[HSE] 3C-carborundum (F-43m), N substituting for C neighboring a vacant Si site, most stable geometry for each charge state (remark: the spin is unsure; not checked against measurements): lowest principal value of the defect elastic dipole, q = -1, Fermi energy at the valence-band maximum (expansion positive) = -3.9 eV, intermediate principal component of the defect elastic dipole in charge state -1, Fermi energy at the valence-band maximum, positive for a defect that expands the host = -3.9 eV, maximum eigenvalue of the elastic dipole tensor Pij for q = -1 and EF = E_VBM (positive = expansive) = 6.9 eV
[DD-r2SCAN] monoclinic gallium sesquioxide, N substituting for O neighboring Zr substituting for Ga, most stable geometry for each charge state (remark: the pair may not be bound; the supercell may bias an open shell's anisotropy; not checked against measurements): lowest principal value of the defect elastic dipole, q = +1, Fermi energy at the valence-band maximum (expansion positive) = 9.6 eV, intermediate principal component of the defect elastic dipole in charge state +1, Fermi energy at the valence-band maximum, positive for a defect that expands the host = 13.4 eV, maximum eigenvalue of the elastic dipole tensor Pij for q = +1 and EF = E_VBM (positive = expansive) = 15.9 eV
[r²SCAN] m-hafnium(IV) oxide, In substituting for Hf neighboring an interstitial H atom, most stable geometry for each charge state (remark: the pair may not be bound; not checked against measurements): lowest principal value of the defect elastic dipole, q = -2, Fermi energy at the valence-band maximum (expansion positive) = 2.8 eV, intermediate principal component of the defect elastic dipole in charge state -2, Fermi energy at the valence-band maximum, positive for a defect that expands the host = 8.4 eV, maximum eigenvalue of the elastic dipole tensor Pij for q = -2 and EF = E_VBM (positive = expansive) = 18.2 eV
[GGA-PBEsol] θ-aluminum(III) oxide, interstitial He atom, in the most stable geometry along its diffusion pathway (remark: not checked against measurements): minimum principal component of the elastic dipole tensor for q = 0 (positive = expansive) = 2.4 eV, middle principal value of the elastic dipole tensor Pij at q = 0 (positive = expands the crystal) = 5.0 eV, largest eigenvalue of the defect force-dipole tensor at charge 0 (positive when the defect expands the lattice) = 7.7 eV
[HSE] wurtzite aluminium nitride (P63mc), Hf substituting for Al neighboring a vacant N site, most stable geometry for each charge state (remark: not checked against measurements): minimum principal component of the elastic dipole tensor for q = 0 (positive = expansive) = 4.2 eV, middle principal value of the elastic dipole tensor Pij at q = 0 (positive = expands the crystal) = 7.5 eV, largest eigenvalue of the defect force-dipole tensor at charge 0 (positive when the defect expands the lattice) = 11.9 eV